Crystal  System  Functional  Remark  Result
substitutional Ni on the Nb site in amorphous Ni$_{60}$Nb$_{40}$  sample mean, one value per site  PBEsol on r²SCAN geometries  not checked against measurements; a learned potential made the glass; only 2 sites gave a value  substitution energy with bulk Ni and bulk Nb as reference states 0.41 eV
single P dopant replacing a host atom 4.4 Å under the Mo(110) surface  -  r²SCAN+rVV10 on rescaled rev-vdW-DF2 geometries  the same calculation in rev-vdW-DF2 missed its lab check on pure metals  substitution energy E$_{sub}$ with PH$_{3}$ gas minus 3/2 H$_{2}$ as the P reservoir and solid Mo as the Mo reservoir -0.01 eV
single Mn dopant replacing a host atom 4.1 Å under the Cu(111) surface  -  RPBE on rescaled rev-vdW-DF2 geometries  the same calculation in rev-vdW-DF2 missed its lab check on pure metals  substitutional defect formation energy E$_{f}$ (μ_Mn from the isolated atom, μ_Cu from the elemental solid) -2.96 eV
Br in place of one Pd atom 4.5 Å below the Pd(111) surface  -  BEEF-vdW on rescaled rev-vdW-DF2 geometries  the same calculation in rev-vdW-DF2 missed its lab check on pure metals  substitutional formation energy E$_{f}$ (μ_Br from gaseous HBr minus 1/2 H$_{2}$, μ_Pd from bulk solid Pd) 1.46 eV
Al on Ta's site in amorphous Ta2N  mean over sites  PBEsol on r²SCAN geometries  not checked against measurements; a learned potential made the glass  substitution energy with bulk Al and bulk Ta as reference states 0.67 eV
single Si dopant replacing a host atom 4.5 Å under the Ti(0001) surface  -  r²SCAN+rVV10 on rescaled rev-vdW-DF2 geometries  the same calculation in rev-vdW-DF2 missed its lab check on pure metals; magnetic, but relaxed without spin  substitutional energy of Si at the Ti site (μ_Si and μ_Ti from the pure solids) -1.79 eV
Mg in place of one Ta atom 3.3 Å below the Si-terminated TaSi2(10-12) surface  -  BEEF-vdW on rescaled rev-vdW-DF2 geometries  the same calculation in rev-vdW-DF2 missed its lab check on pure metals  substitutional energy of Mg at the Ta site (μ_Mg and μ_Ta from the pure solids) 2.54 eV; impurity segregation energy, E(this site) − E(same site type 4.2 Å deep) -0.38 eV
substitutional Zn on the Ta site in amorphous Ta$_{4}$N$_{5}$  sample mean, one value per site  RPBE on r²SCAN geometries  not checked against measurements; a learned potential made the glass  substitution energy with bulk Zn and bulk Ta as reference states 1.81 eV
Mg in place of one Ni atom in the top plane of the Ni-terminated δ-Ni2Si(100) surface  axes b < a < c  BEEF-vdW on rescaled rev-vdW-DF2 geometries  the same calculation in rev-vdW-DF2 missed its lab check on pure metals; the clean slab may be magnetic; run without spin, though it may be magnetic  Mg-for-Ni substitutional energy E$_{subst}$ (reference states: pure solid Mg, pure ferromagnetic solid Ni) -0.33 eV
As_Al in NiAl(110) (Al/Ni-terminated, site depth 2.1 Å)  -  BEEF-vdW on rescaled rev-vdW-DF2 geometries  the same calculation in rev-vdW-DF2 missed its lab check on pure metals  substitution energy E$_{sub}$ with AsH$_{3}$ gas minus 3/2 H$_{2}$ as the As reservoir and solid Al as the Al reservoir 0.80 eV; impurity segregation energy, E(this site) − E(same site type 4.2 Å deep) -0.24 eV
W_Ni in NiSi(111) (Ni/Si-terminated, site depth 4.0 Å)  unit cell with b < a < c  BEEF-vdW on rescaled rev-vdW-DF2 geometries  the same calculation in rev-vdW-DF2 missed its lab check on pure metals  W-for-Ni substitutional energy E$_{subst}$ (reference states: pure solid W, pure ferromagnetic solid Ni) 1.80 eV
one copper atom replacing a host atom in the outermost atomic plane of the stepped (10-15) face of ruthenium  -  BEEF-vdW on rescaled rev-vdW-DF2 geometries  the same calculation in rev-vdW-DF2 missed its lab check on pure metals  substitutional energy of Cu at the Ru site (μ_Cu and μ_Ru from the pure solids) -0.34 eV; impurity segregation energy, E(this site) − E(same site type 3.9 Å deep) -1.14 eV
one Ga atom filling a single Si vacancy in the top atomic layer of the Si-terminated (111) facet of CoSi$_{2}$  -  r²SCAN+rVV10 on rescaled rev-vdW-DF2 geometries  the same calculation in rev-vdW-DF2 missed its lab check on pure metals; the thin clean slab is slightly more stable with its upper planes slid  substitution energy E$_{sub}$ with GaH$_{3}$ gas minus 3/2 H$_{2}$ as the Ga reservoir and solid Si as the Si reservoir -1.17 eV; impurity segregation energy, E(this site) − E(same site type 6.1 Å deep) -0.34 eV
single Ge-for-Si substitution 0.5 Å deep in the Si/Ti-terminated C54-TiSi$_{2}$(131) slab  lattice constants ordered a < b < c  r²SCAN+rVV10 on rescaled rev-vdW-DF2 geometries  the same calculation in rev-vdW-DF2 missed its lab check on pure metals; run without spin, though it may be magnetic  substitutional energy of Ge at the Si site (μ_Ge and μ_Si from the pure solids) 0.03 eV; impurity segregation energy, E(this site) − E(same site type 4.6 Å deep) -0.23 eV
Hf in place of one Mo atom 2.4 Å below the Si-terminated hexagonal MoSi2(10-11) surface  -  BEEF-vdW on rescaled rev-vdW-DF2 geometries  the same calculation in rev-vdW-DF2 missed its lab check on pure metals  substitutional energy of Hf at the Mo site (μ_Hf and μ_Mo from the pure solids) 0.50 eV; impurity segregation energy, E(this site) − E(same site type 4.6 Å deep) 0.19 eV
one ruthenium atom incorporated in MnP-type RhSi at the silicon lattice site 1.4 Å below the (011) surface terminated by silicon  unit cell with b < a < c  BEEF-vdW on rescaled rev-vdW-DF2 geometries  the same calculation in rev-vdW-DF2 missed its lab check on pure metals  substitutional energy of Ru at the Si site (μ_Ru and μ_Si from the pure solids) 3.33 eV; impurity segregation energy, E(this site) − E(same site type 4.2 Å deep) -0.47 eV
Ru_Co in CoSi(100) (Co/Si-terminated, site depth 4.3 Å)  -  BEEF-vdW on rescaled rev-vdW-DF2 geometries  the same calculation in rev-vdW-DF2 missed its lab check on pure metals; the clean slab may be magnetic  Ru-for-Co substitutional energy E$_{subst}$ (reference states: pure solid Ru, pure ferromagnetic solid Co) 0.27 eV
S substituting for one Ir atom at a depth of 0.3 Å in Al/Ir-terminated IrAl(110)  S displaced from the lattice site after relaxation  RPBE on rescaled rev-vdW-DF2 geometries  the same calculation in rev-vdW-DF2 missed its lab check on pure metals; metastable, as the impurity lies lower away from the site  S-for-Ir substitutional energy with μ(S) = E(H$_{2}$S, gas) − E(H$_{2}$, gas) and μ(Ir) = E(solid Ir) per atom 0.44 eV; impurity segregation energy, E(this site) − E(same site type 4.4 Å deep) -3.68 eV
O in place of one Ir atom in the top plane of the Ir(111) surface  O relaxes off the site  rev-vdW-DF2  this method missed its lab check on pure metals  O-for-Ir substitutional energy with μ(O) = E(H$_{2}$O, gas) − E(H$_{2}$, gas) and μ(Ir) = E(solid Ir) per atom 1.90 eV; impurity segregation energy, E(this site) − E(same site type 4.4 Å deep) -2.28 eV
Ge in place of one Al atom 2.4 Å below the Al(111) surface  -  r²SCAN+rVV10 on rescaled rev-vdW-DF2 geometries  the same calculation in rev-vdW-DF2 missed its lab check on pure metals  substitutional energy of Ge at the Al site (μ_Ge and μ_Al from the pure solids) 0.52 eV; impurity segregation energy, E(this site) − E(same site type 4.7 Å deep) -0.04 eV
O in place of one Si atom 1.9 Å below the Si-terminated NbSi2(10-12) surface  O relaxes off the site  RPBE on rescaled rev-vdW-DF2 geometries  the same calculation in rev-vdW-DF2 missed its lab check on pure metals; metastable, as a structure with a displaced host atom lies lower  O-for-Si substitutional energy with μ(O) = E(H$_{2}$O, gas) − E(H$_{2}$, gas) and μ(Si) = E(solid Si) per atom 1.87 eV; impurity segregation energy, E(this site) − E(same site type 4.1 Å deep) -1.18 eV
W in place of one Ru atom 4.3 Å below the Al-terminated RuAl(100) surface  -  RPBE on rescaled rev-vdW-DF2 geometries  the same calculation in rev-vdW-DF2 missed its lab check on pure metals  substitutional energy of W at the Ru site (μ_W and μ_Ru from the pure solids) 1.26 eV
Si-terminated NiSi$_{2}$(111) surface with one Si atom at 4.6 Å depth replaced by Zr  -  BEEF-vdW on rescaled rev-vdW-DF2 geometries  the same calculation in rev-vdW-DF2 missed its lab check on pure metals  substitutional energy of Zr at the Si site (μ_Zr and μ_Si from the pure solids) 0.16 eV
substitutional Ag on the Ti site in amorphous Ti$_{47}$N$_{33}$O$_{20}$  sample mean, one value per site  PBEsol on r²SCAN geometries  not checked against measurements; a learned potential made the glass  substitution energy with bulk Ag and bulk Ti as reference states 4.79 eV